Formula  Space group  System  Method  Theoretical band-gap energy [eV]
Ga6PAs5  P3m1  -1.2% biaxial strain in the (10-10) plane  r²SCAN  0.9